According to transition-state theory on optB88-vdW//r2SCAN+rVV10, tricarbonyl(trimethylenemethane)ruthenium adsorbed on α-cristobalite SiO2(101) with 4.9 NH2 per nm² (1.63 nm² cell) (remark: not checked against measurements; the slab has a lower form; the surface is metastable, as it has a lower form) has an Arrhenius activation energy of molecular desorption at 250 °C of 0.57 eV, a log10 of the rate coefficient for molecular desorption in s⁻¹ at 150 °C of 10.1, a log10 of the rate coefficient for molecular desorption in s⁻¹ at 250 °C of 11.4, a log10 of the rate coefficient for molecular desorption in s⁻¹ at 350 °C of 12.3 and a log10 of the rate coefficient for molecular desorption in s⁻¹ at 450 °C of 12.9.

According to r2SCAN+rVV10, the reaction Hf(NMe2)4 → C8H23HfN4* + H* (by C-H scission; Hf(NMe2)4 = tetrakis(dimethylamido)hafnium) at a full inhibitor layer of pentanenitrile (bound by BuCN → C5H8N* + ½ H2; 2.7 per nm²) on clean tungsten (110) surface (slab cell with a surface area of 1.48 nm²) (remark: not checked against measurements; a product has no bond to the surface, and might desorb) has a reaction energy from the separated reactants to the adsorbed products of -0.04 eV.

At the transition-state theory on optB88-vdW//r2SCAN+rVV10 level, bis(2,4-dimethylpentadienyl)ruthenium adsorbed on a full inhibitor layer of (dimethylamino)trimethylsilane (bound by SiMe3(NMe2) → SiC5H14N* + ½ H2; 1.9 per nm²) on bare Ru(0001) (1.57 nm² cell) (remark: not checked against measurements; with estimated vibrations) shows a log10 of the rate coefficient for molecular desorption in s⁻¹ at 150 °C of 10.2, a log10 of the rate coefficient for molecular desorption in s⁻¹ at 250 °C of 11.9 and a log10 of the rate coefficient for molecular desorption in s⁻¹ at 350 °C of 13.0.

At the r2SCAN+rVV10 level, tricarbonyl(trimethylenemethane)ruthenium adsorbed on a full inhibitor layer of butanethiol (bound by BuSH → C4H9S* + H*; 0.8 per nm²) on bare amorphous HfO2 substrate (slab cell with a surface area of 1.19 nm²) (remark: not checked against measurements; one patch of a glass that a learned potential made) shows an energy of molecular adsorption, with negative values meaning bound of -1.16 eV.

At the r2SCAN+rVV10 level, the reaction [C4H9S]* + NiCp2 → C5H5* + [C4H9S]Ni(C5H5) (NiCp2 = bis(cyclopentadienyl)nickel) at a full inhibitor layer of butanethiol (bound by BuSH → C4H9S* + ½ H2; 5.6 per nm²), less one molecule per cell, on clean (100) surface of TiN (slab cell with a surface area of 1.78 nm²) (remark: not checked against measurements; from a constrained structure, not a true saddle; the reference layer relaxed to a lower form) shows a transition-state energy relative to the separated reactants of 3.71 eV and a transition-state energy relative to the adsorbed state of 4.20 eV.

At the transition-state theory on rev-vdW-DF2//r2SCAN+rVV10 level, HfCl4 adsorbed on a full inhibitor layer of phenylphosphonic acid (bound by PhPO3H2 → PC6H6O3* + ½ H2; 4.7 per nm²) on clean copper (111) surface (cell footprint 1.48 nm², gas pressure set to 10 Pa) (remark: not checked against measurements; with estimated vibrations) shows a lg θeq for molecular adsorption at 250 °C, with no reactions considered of -10.4.